DFT results

hydroxylated α-cristobalite SiO₂(101) (single silanols, 4.9 OH/nm²), band of the Si-O stretch of OH bonded to Si (mixed with the bend of OH bonded to Si; motion of the slab's own bonds; the lower in wavenumber of 2 such; one mode per cell) at the reacting site before the step Zr-O-H* + HfCl4 → Zr-O-HfCl3* + HCl (earlier: ZrCl4 binds at O-H and loses Cl as HCl, then H2O replaces the grafted group's Cl with OH, releasing HCl (three times)), 1.6 nm² cell | r2SCAN+rVV10 (remark: not checked against measurements) | infrared intensity (per cell, field normal to the surface) 0.6 km/mol